Calculated properties

optB86b-vdW gives a Sb3Te2Se2(110) slab (C2/m) (12.2 Å thin film) a work function of 4.34 eV.
DFT-PBEsol gives the (010) surface of La2Mo2C3 (C2/m) (6.9 Å film) a work function of 2.91 eV.